DFT results

Compound, Space group, Functional, E_nonpolar − E_polar [meV atom⁻¹]
Se2S, P1, r2SCAN+rVV10, 355
CaMg2CrN4, Pmn21, r2SCAN meta-GGA, 211
BaMgTe2O7, Ama2, r2SCAN meta-GGA, 180
BaGe2As2, P42mc, r2SCAN+rVV10, 111